Calculated properties

Compound; Space group; Functional; Result
Sn4Zn2As5; P-3m1, no. 164; r2SCAN+rVV10; "calculated density 6.64 g/cm³; ΔE vs. competing phases 101 meV atom⁻¹; cohesive energy (E_coh) 3.06 eV per atom; electronic DOS g(E_F) 0.32 per eV per atom"
TaOF3; Cmcm; DFT-HSE06; V/N 17.5 Å3/atom